According to r2SCAN meta-GGA, interstitial H near the Si2N2O/Si(001) interface (on the a-Si2N2O side, 4.5 Å from interface 2, bonds to N: 1 at charge +1, 1 at charge -1) (remark: one site in one model; one charge is only metastable; its depth differs with its charge; the same calculation in HSE06 missed its lab check) has an Et − Ev (+1/0), Si of 3.58 eV.

At the HISS level, a near-interface Si vacancy in Si4O5N2/Si(001) (depth in Si = 1.0 Å, relative to interface 1) (remark: one site in one model; the same calculation in HSE06 missed its lab check) shows an Et − Ev (+1/0), Si of 0.70 eV.

At the r2SCAN meta-GGA level, a near-interface Si vacancy in HfSiO4/Si(001) (Si side of interface 1 (upper Si(001) face adjoining HfSiO4), depth 8.6 Å, site with 4 Si neighbors) (remark: one site in one model; one charge is only metastable; the defect moves or rebonds away from this site; not converged with the cell's size; the same calculation in HSE06 missed its lab check) shows an Et − Ev (-1/-2), Si of 0.79 eV.

According to HISS, the H interstitial near the SiO2/Si(001) interface (model 2) (Δz = 0.1 Å into Si from interface 1, 2 Si bonded in the +1 state, 1 Si in the -1 state) (remark: one site in one model; includes a wider rearrangement of the stack; its rebonding leaves an atom further out short of a bond; its depth differs with its charge; the same calculation in HSE06 missed its lab check) has an Et − Ev (+1/-1), Si of 1.01 eV.